Calculated properties

| Crystal | Method | Remark | Result |
|---|---|---|---|
| Bi2In4S9 (001) on a scandium(III) selenide (001) substrate | r2SCAN+rVV10 | - | work of separation W_sep 0.82 J m-2; minimum atom–atom distance between film and substrate 2.57 angstrom; dipole-induced potential shift at the interface 0.21 eV |
| Ta2Ni (110) on a PtCoO2 (0001) substrate | r2SCAN+rVV10 | - | work of separation W_sep 7.34 J m-2; minimum atom–atom distance between film and substrate 2.59 angstrom; V_CPD -1.23 eV |
| zinc selenide (110) on a cadmium tin phosphide (110) substrate | r2SCAN+rVV10 | - | ideal work of separation 1.30 J m-2; d_min across the interface 2.31 angstrom; dipole-induced energy shift at the interface 0.09 eV |
| lutetium (10-10) on a silver thiophosphate (110) substrate | r2SCAN+rVV10 | this method failed a lab check: work of separation | work of separation W_sep 2.89 J m-2 |
| cadmium silicon arsenide (110) on a gallium arsenide (110) substrate | r2SCAN+rVV10 | - | ideal work of separation 1.51 J m-2; d_min across the interface 2.40 angstrom; dipole-induced energy shift at the interface -0.09 eV |
| lanthanum chromite (100) on a scandium fluoride (110) substrate | r2SCAN+rVV10 | - | work of separation W_sep 2.25 J m-2; minimum atom–atom distance between film and substrate 1.96 angstrom; dipole-induced potential shift at the interface -2.43 eV |
| I-42d ZnSnP2(100) on I4mm BaSrTi2O6(110) [perovskite (100)] | r2SCAN+rVV10 | - | work of separation W_sep 0.34 J m-2; minimum atom–atom distance between film and substrate 1.66 angstrom; dipole-induced potential shift at the interface 0.11 eV |
| nickel (111) on top of potassium chloride (110) | r2SCAN+rVV10 | this method failed a lab check: a work of adhesion's change between two substrates | work of separation W_sep 0.54 J m-2; min(W_sep, 2γ_metal) 0.54 J m-2; contact angle 141 deg |
| niobium (110) on a cubic zirconia (111) substrate | r2SCAN+rVV10 | this method failed a lab check: work of separation | work of separation W_sep 2.07 J m-2 |
| Ti6O (10-11) on a TbMg (110) substrate | r2SCAN+rVV10 | - | work of separation W_sep 2.62 J m-2; minimum atom–atom distance between film and substrate 2.71 angstrom; V_CPD -0.15 eV |
| palladium (111) on an Y3GaO6 (110) substrate | r2SCAN+rVV10 | this method failed a lab check: work of separation | work of separation W_sep 1.18 J m-2 |
| thallium bismuth telluride (01-12) on an AlInAs2 (100) [zincblende (110)] substrate | r2SCAN+rVV10 | - | work of separation W_sep 0.48 J m-2; minimum atom–atom distance between film and substrate 2.62 angstrom; dipole-induced potential shift at the interface -0.15 eV |
| t-HfO2 (001) on a hexagonal boron nitride (0001) substrate | r2SCAN+rVV10 | - | work of separation W_sep 0.33 J m-2; minimum atom–atom distance between film and substrate 2.92 angstrom; dipole-induced potential shift at the interface 0.14 eV |
| hafnium nitride (100) on a zirconium carbide (100) substrate | r2SCAN+rVV10 | - | work of separation W_sep 4.48 J m-2; minimum atom–atom distance between film and substrate 2.22 angstrom; V_CPD -1.74 eV |
| copper aluminum ditelluride (110) on a copper gallium telluride (110) substrate, coincidence cell 3 | r2SCAN+rVV10 | - | ideal work of separation 0.36 J m-2; d_min across the interface 2.32 angstrom; dipole-induced energy shift at the interface 0.03 eV |
| silver gallium selenide (101) on a digallium pentatelluride (100) substrate | r2SCAN+rVV10 | - | work of separation W_sep 0.40 J m-2; minimum atom–atom distance between film and substrate 2.74 angstrom; dipole-induced potential shift at the interface 0.20 eV |
| calcium chromate (110) on a calcium hydride (001) substrate | r2SCAN+rVV10 | - | work of separation W_sep 0.61 J m-2; minimum atom–atom distance between film and substrate 2.34 angstrom; dipole-induced potential shift at the interface 0.76 eV |
| MgAs4 (100) on an aluminum antimonide (110) substrate | r2SCAN+rVV10 | - | work of separation W_sep 0.48 J m-2; minimum atom–atom distance between film and substrate 2.47 angstrom; dipole-induced potential shift at the interface -0.22 eV |
| tin (100) on top of SrVO3 (110) | r2SCAN+rVV10 | - | work of separation W_sep 0.66 J m-2; min(W_sep, 2γ_metal) 0.66 J m-2; contact angle 84 deg; interfacial separation 2.03 angstrom |
| YGa2 (10-11) on a titanium digermanide (111) substrate | r2SCAN+rVV10 | - | work of separation W_sep 1.87 J m-2; minimum atom–atom distance between film and substrate 2.37 angstrom; V_CPD -0.32 eV |
| hafnium disulfide (0001) on a vanadium pentoxide (001) substrate | r2SCAN+rVV10 | - | work of separation W_sep 0.20 J m-2; minimum atom–atom distance between film and substrate 3.12 angstrom; dipole-induced potential shift at the interface -0.74 eV |
| titanium (10-10) on a scandium borate (10-14) substrate | r2SCAN+rVV10 | this method failed a lab check: work of separation | work of separation W_sep 1.88 J m-2 |
| zirconium silicon selenide (001) on a vanadium aluminum carbide (0001) substrate | r2SCAN+rVV10 | - | work of separation W_sep 2.68 J m-2; minimum atom–atom distance between film and substrate 2.45 angstrom; V_CPD 0.00 eV |
| F-43m ZnS(110) on P-4m2 Si3Ge(112) [diamond structure (110)], fit 4 | r2SCAN+rVV10 | - | ideal work of separation 1.36 J m-2; d_min across the interface 2.16 angstrom; dipole-induced energy shift at the interface -0.42 eV |